First-principles data

Compound; Space group; Case; Method; Remark; Result
In4Al2PSb5; P3m1; -3% biaxial strain in the (0001) plane; PET-OMat-S (machine-learned potential); without LO-TO splitting; highest Γ-point phonon frequency 315 1/cm
cubic InMg3N; Pm-3m; -; PBEsol; -; "DOS within ~0.2 eV of EF 0.300 states/eV per atom; polycrystalline shear modulus in the Voigt-Reuss-Hill approximation 46.82 GPa; VRH Young's modulus 116.1 GPa; second-order elastic constant C11 117.2 GPa; second-order elastic constant C12 53.09 GPa; second-order elastic constant C44 60.37 GPa"
tetragonal Ag2MgSiS4; I-4; -; HSE06; -; enthalpy of formation -0.78 eV atom⁻¹
rhombohedral PbP; R3m; -; rVV10; -; calculated E_gap 0.00 eV